Crystal, Symmetry, Case, Functional, Result
cubic La2RuAlO6, Fm-3m, -, LDA, density 7.505 g/cm³; mean distance to the nearest neighbour 2.027 Å; lattice constant a 7.630 Å; mean distance from the Ru site to its 6 nearest neighbours 1.971 Å
monoclinic InGaO3, Cm, "ε_biax = +3.6% in the (001) plane, all other strains zero", PET-OMat-S+D3(BJ) (machine-learned potential), "energy relative to the unstrained cell 24.71 meV/atom; mean in-plane stress, positive in tension 8.504 GPa"
orthorhombic Ga2PAs, Pmn2_1, (001)-plane biaxial strain: -1%, MACE-MPA-0 (machine-learned potential), "energy relative to the unstrained cell 1.605 meV/atom; mean in-plane stress, positive in tension -1.166 GPa"
tetragonal Li2VSe2, P-4m2, ferromagnetic order, LDA, magnetic moment 0.6 μB per atom